According to r2SCAN+rVV10, As2S9 (R32) has a lowest hole effective mass in any crystal direction of 4.72 mₑ, a hole effective mass in the heaviest direction of 44.26 mₑ, a splitting between the spin-up and spin-down valence band maxima of 0.00 eV and an energy separation between the highest and second-highest valence bands at the VBM k-point of 0.34 eV.
At the r2SCAN+rVV10 level, GaNaSe2 (Pna2_1) shows a lowest hole effective mass in any crystal direction of 0.66 mₑ, a hole effective mass in the heaviest direction of 2.74 mₑ, a splitting between the spin-up and spin-down valence band maxima of 0.00 eV and an energy separation between the highest and second-highest valence bands at the VBM k-point of 0.06 eV.